Computed values

crystal	case	functional	remark	result
hydroxylated m-HfO2(-111) slab with 2.3 singly coordinated and 2.3 bridge-bonded OH groups per nm² of surface	Cl atom (bonded to Cl, and to Hf of the surface) of intact adsorbed Cl2, coverage 0.76 per nm²	r²SCAN on r²SCAN+rVV10 geometries	-	Bader effective charge of chlorine in the ground state 0.01 e
amorphous SiO2 with 4.1 F per nm²	Cl atom (in BCl2; bonded to B; one of 2 alike) of reacted BCl3 (split into BCl2 (on O) and Cl (on Si)), coverage 0.69 per nm²	r²SCAN on r²SCAN+rVV10 geometries	one small patch, and a learned potential made the glass; the surface is metastable, as it has a lower form; other products may be lower	Bader effective charge of chlorine in the ground state -0.69 e; net Bader charge of the core-ionized chlorine atom, core-hole charge included 0.08 e; change in adsorbate Bader electron population from the ground state to the core-hole state (overestimates electron transfer) 0.13; difference between the highest and lowest initial-state Cl 2p3/2 shifts of like atoms 0.18 eV
Mo(110) (clean surface)	Cl atom (bonded to Mo, and to 2 Mo of the surface) of intact adsorbed MoO2Cl2, coverage 0.89 per nm²	r²SCAN on r²SCAN+rVV10 geometries	partly dissociated, with a bond stretched by over 18%; at best metastable, as a reacted form is lower	Bader effective charge of chlorine in the ground state -0.64 e; net Bader charge of the core-ionized chlorine atom, core-hole charge included -0.07 e; change in adsorbate Bader electron population from the ground state to the core-hole state (overestimates electron transfer) 0.61